DFT results

InKO2 (R-3m, rhombohedral) / r2SCAN+rVV10 / energy of formation -1.88 eV/atom
Al7Zn5 (P-3m1, trigonal) / r2SCAN meta-GGA / volume 15.3 Å³/atom
TiTa8W2 (C2/m) / r2SCAN meta-GGA / density 16.06 g/cm³ / energy above competing phases 23 meV/atom / cohesive energy 7.69 eV/atom / states at Fermi level 1.03 per eV per atom
Ba7In3O2 (Cmmm, orthorhombic) / r2SCAN meta-GGA / bulk modulus 33 GPa
H6Na2O6Sn (R-3, rhombohedral) / r2SCAN+rVV10 / density 3.19 g/cm³ / energy above competing phases 8 meV/atom / cohesive energy 3.91 eV/atom; vs observed: density 3.03 g/cm³ (given as specific gravity)
BaF10Te2 (C2/c, monoclinic) / an optimally tuned hybrid (PBE-based) / tuned share of exact exchange at short range 45.5 % / spread of the Wannier function that it's tuned on 4.46 Å²
rhombohedral CuLaO3 / HSEsol / largest atomic moment 0.97 μB / magnetisation 0.00 T
NiRuS4 (P21/c) / r2SCAN meta-GGA / density 5.26 g/cm³ / energy above competing phases 14 meV/atom / cohesive energy 4.33 eV/atom
CuKO2 (110) surface (Cmcm, orthorhombic) / r2SCAN meta-GGA / semilocal electron affinity 2.63 eV / semilocal ionisation energy 3.90 eV
BaMg12 (I4/mmm, tetragonal) / r2SCAN+rVV10 / density 2.16 g/cm³ / energy above competing phases 7 meV/atom / cohesive energy 1.89 eV/atom / states at Fermi level 0.38 per eV per atom
Ba2O9V3 (Cc, monoclinic) / r2SCAN+U / energy of formation -2.86 eV/atom
Hf7O16Zr (P-1, triclinic) / r2SCAN+rVV10 / volume 11.4 Å³/atom
Au2Ga3Pd (P21/m, monoclinic) / r2SCAN meta-GGA / energy of formation -0.34 eV/atom
Br2CaO2Pb2 (101) surface (Pnma, orthorhombic) / r2SCAN+rVV10 / semilocal ionisation energy 6.69 eV / semilocal electron affinity 3.49 eV
AgCu4Sm (F-43m, cubic) / r2SCAN meta-GGA / shear modulus 40 GPa / Young's modulus 107 GPa
stannite CuGaSe4Zn2 (I-42m, tetragonal) / r2SCAN+rVV10 / density 5.48 g/cm³ / energy above competing phases 4 meV/atom / cohesive energy 3.36 eV/atom
AlIn7Sb8 (F-43m, cubic), H_{i} center / the study of a defect (r2SCAN+rVV10, against HSE06's band edges) / defect's formation energy in mid-gap, under the growth that favours it 1.80 eV
AuI (P42/ncm, tetragonal) / r2SCAN+D4 / net moment 0.00 μB/atom
Ir16NiSi15 (Cm, monoclinic) / r2SCAN meta-GGA / volume 13.9 Å³/atom
C4ScTi2V (Cmmm, orthorhombic) / r2SCAN meta-GGA / bulk modulus 250 GPa
GaInTe3 (Cc, monoclinic) / r2SCAN with spin-orbit coupling / spin splitting at the conduction edge in r2SCAN 22 meV / valley splitting of the valence edge in r2SCAN 0.000 meV
Ag5Na2Zn5 (Pmmm, orthorhombic) / r2SCAN meta-GGA / volume 18.3 Å³/atom
Ca4Ir8P7 (P21/m) / r2SCAN meta-GGA / net moment 0.00 μB/atom
rhombohedral AlBiO3, Al_{i} center / the study of a defect (r2SCAN, against HSE06's band edges, with one trapped carrier's self-interaction removed) / defect's formation energy in mid-gap, under the growth that favours it 3.85 eV / interstitial's formation energy in mid-gap, from its element -1.31 eV
Se4SiZn2 (I-4, tetragonal) / HSE06 hybrid DFT / computed least direct gap 2.82 eV
AlGa3N4 (Pm, monoclinic) / r2SCAN meta-GGA / electronic permittivity by r2SCAN 5.05
Th2Zn17-type Co17Th2 / r2SCAN meta-GGA / largest atomic moment 1.91 μB / magnetisation 1.27 T / size of the spin polarisation at Fermi level 69 % / lead of parallel spins over the best other order 95 meV per magnetic atom; vs observed: saturation moment per atom 1.27 μB (Th2Zn17 type, 0 K)
O4SbSc (Cmmm, orthorhombic) / HSE06 hybrid DFT / computed band gap 3.50 eV
Bi17O36SbSc6 (P1, triclinic) / r2SCANh / energy of formation -1.84 eV/atom
Ti3N2 (R-3c) / r2SCAN meta-GGA / elongation of the equilibrium shape 1.11 / flatness of the equilibrium shape 1 / mean surface energy of the equilibrium shape 2.31 J/m² / formation energy of a 5 nm particle -1.417 eV per atom / sphericity of the equilibrium shape 0.94
S3Tl2 (R-3m, rhombohedral) / r2SCAN+rVV10 / shear modulus 17 GPa / Young's modulus 45 GPa
IrNdSi3 (101) surface (I4mm, tetragonal) / r2SCAN meta-GGA / surface energy 1.43 J/m2